Within PET-OMat-S (machine-learned potential), Sr2AgMg (P21/m) is found to have a bulk modulus of 21 GPa.
Within TPSS, InB3N4 (Amm2) (-0.75% biaxial strain in the (010) plane) is found to have a mean electron mass of 0.28 m_e.